First-principles data

Q: What does r2SCAN give for the V-Pd-Au compound V2PdAu5 in I4/mmm, no. 139 (remark: doubtful: the cell and its end members may not have kept one structure)?
A: The mixing enthalpy with respect to Pm-3m VPd3 and Pm-3m VAu3 is -6.552 meV per atom.